- O vacancy with added F near the amorphous HfO2/amorphous InGaZn4O7 interface, 0.2 Å into the a-HfO2 from interface 1: HISS (remark: one site in one model; the defect moves or rebonds away from this site; a lower structure may be missing; not checked against measurements) Eb(F) at EF = EV of a-InGaZn4O7 (vs. free F atom, Eb > 0 means bound) 0.32 eV, F binding energy with EF at midgap of a-InGaZn4O7 (free-atom reference, positive = bound) 2.02 eV, binding energy of F relative to a free F atom (positive if bound), Fermi level at the CBM of amorphous InGaZn4O7 3.72 eV
- V_O–F complex near the a-SiO2/a-InGaZnO4 interface, model 2, 2.3 Å into the a-InGaZnO4 from interface 1: HISS (remark: one site in one model; not checked against measurements) binding energy Eb referenced to an isolated F atom, positive for a bound state, with the defect charge unchanged at +1 6.28 eV
- O vacancy with added F near the amorphous Al2O3/amorphous InGaZnO4 interface, 2.0 Å into the a-Al2O3 from interface 1: HSE06 (remark: one site in one model; not checked against measurements) binding energy Eb referenced to an isolated F atom, positive for a bound state, with the defect charge unchanged at +1 6.81 eV
- a Si dangling bond (backed by three C) with added F near the interface of SiO2 on the polar faces of 4H-SiC, 0.8 Å into the 4H-SiC from interface 1, the Si face, (0001), of 4H-SiC against SiO2: HSE06 (remark: one site in one model; the site was built around H, so may be tight; a lower structure may be missing; not checked against measurements) binding energy Eb referenced to an isolated F atom, positive for a bound state, with the defect charge unchanged at 0 5.86 eV, binding energy with respect to free atomic fluorine (positive when bound) for EF at the valence band edge of 4H-SiC 4.14 eV, energy gain on capture of a neutral F atom from vacuum (Fermi level at the centre of the 4H-SiC gap, positive if exothermic) 5.71 eV, energy gain on capture of a neutral F atom from vacuum (Fermi level at the 4H-SiC conduction-band minimum, positive if exothermic) 5.78 eV
- O vacancy with added F near the amorphous Al2O3/amorphous SiO2 interface, 0.6 Å into the a-Al2O3 from interface 1: r²SCAN (remark: one site in one model; not checked against measurements) binding energy Eb referenced to an isolated F atom, positive for a bound state, with the defect charge unchanged at 0 4.27 eV
- O vacancy with added F near the amorphous HfO2/amorphous InGaZnO4 interface, 0.8 Å into the a-InGaZnO4 from interface 1: r²SCAN (remark: one site in one model; includes a wider rearrangement of the stack; not checked against measurements) binding energy Eb referenced to an isolated F atom, positive for a bound state, with the defect charge unchanged at +1 6.23 eV
- Si dangling bond (backed by three O) with added F near the interface of SiO2 on Si(001) (model 4), 3.3 Å into the a-SiO2 from interface 1: HSE06 (remark: one site in one model; its depth differs with its charge; the site was built around H, so may be tight; a lower structure may be missing; not checked against measurements) F binding energy with respect to the isolated atom, Fermi energy at the valence-band edge of Si (positive if binding is favourable) 6.08 eV, fluorine binding energy referenced to the free atom for a Fermi level in the middle of the silicon band gap (positive when bound) 6.64 eV
- Ge_3≡Ge• + F near the SiO2/Ge(001) interface, Ge side of interface 1, d = 0.7 Å: r²SCAN (remark: one site in one model; the site was built around H, so may be tight; a lower structure may be missing; not checked against measurements) binding energy Eb referenced to an isolated F atom, positive for a bound state, with the defect charge unchanged at 0 4.70 eV, F binding energy with respect to the isolated atom, Fermi energy at the valence-band edge of Ge (positive if binding is favourable) 4.44 eV, fluorine binding energy referenced to the free atom for a Fermi level in the middle of the germanium band gap (positive when bound) 4.31 eV, Eb vs. free F atom (EF = EC of Ge, positive if bound) 4.18 eV
- O vacancy with added F near the amorphous Al2O3/amorphous In3GaZn2O8 interface, 0.6 Å into the a-In3GaZn2O8 from interface 2: HISS (remark: one site in one model; a lower structure may be missing; not checked against measurements) Eb(F) at EF = EV of a-In3GaZn2O8 (vs. free F atom, Eb > 0 means bound) 3.26 eV, F binding energy with EF at midgap of a-In3GaZn2O8 (free-atom reference, positive = bound) 4.85 eV, binding energy of F relative to a free F atom (positive if bound), Fermi level at the CBM of amorphous In3GaZn2O8 6.44 eV
- O vacancy with added F near the amorphous Al2O3/amorphous InGaZn4O7 interface, 1.0 Å into the a-InGaZn4O7 from interface 1: r²SCAN (remark: one site in one model; not checked against measurements) binding energy Eb referenced to an isolated F atom, positive for a bound state, with the defect charge unchanged at +1 6.50 eV
- an O vacancy with added F near the interface of amorphous HfO2 on amorphous InGa3Zn2O8, 2.5 Å into the amorphous InGa3Zn2O8 from interface 1: HSE06 (remark: one site in one model; includes a wider rearrangement of the stack; a lower structure may be missing; not checked against measurements) Eb(F) at EF = EV of a-InGa3Zn2O8 (vs. free F atom, Eb > 0 means bound) 2.14 eV, F binding energy with EF at midgap of a-InGa3Zn2O8 (free-atom reference, positive = bound) 3.57 eV
- regular Si-Si bond with added F near the interface of Si4O5N2 on Si(001), Si side of interface 1, d = 1.0 Å: HSE06 (remark: one site in one model; not checked against measurements) F binding energy with respect to the isolated atom, Fermi energy at the valence-band edge of Si (positive if binding is favourable) 4.91 eV, fluorine binding energy referenced to the free atom for a Fermi level in the middle of the silicon band gap (positive when bound) 4.34 eV